BaHfWO6 [P-1] was studied in DFT (r2SCAN), where its theoretical density equals 7.54 g/cc, its signed distance to the hull of all other phases (positive above) equals 71 meV per atom and its E_coh equals 6.83 eV per atom. Within DFT (r2SCAN), Co3Rh4Pt [P-6m2] is found to have a shear modulus G of 110 GPa and a Young modulus of 288 GPa. intermetallic Hf₂MoMn₃ [P6₃/mmc] (u: 6.6, double counting: fixed, kelvin: 600) was studied in PBEsol+DMFT at 600 K with U = 6.6 eV and a fixed double counting, where its magnetic-ion share of the DMFT DOS at the gap edge where that share is smaller (0 if gapless or if a wide band sets the gap) equals 0.00 %. Within DFT (r2SCAN), intermetallic Ta₂RuAu [Pmmm] (spin polarization neglected) is found to have a volume of 16.6 Å³/atom. yttrium manganese nickel silicide (Y₂MnNiSi₂) [P2₁/m] (double counting: fixed, kelvin: 600) was studied in r2SCAN+DMFT at 600 K with a fixed double counting, where its magnetic-ion share of the DMFT DOS at the gap edge where that share is smaller (0 if gapless or if a wide band sets the gap) equals 0.00 %. Within r2SCAN+rVV10, rubidium copper palladium sulfide (Rb₂CuPd₂S₄) [Fmmm] is found to have a calculated E_gap of 0.50 eV. niobium vanadium sulfide (Nb₂VS₉) [P2₁/m] was studied in r2SCAN+D4 (remark: the magnetic order is undecided), where its maximum on-site magnetic moment equals 1.17 Bohr magnetons, its spontaneous magnetization equals 0.05 T and its energy of the lowest non-ferromagnetic order relative to the ferromagnetic state equals 0.0 meV per magnetic atom. Within hybrid DFT (HSE06), sodium cadmium zirconium oxide (Na₂Cd₂ZrO₅) [P1̄] is found to have a net spin moment of 0.00 μB per atom.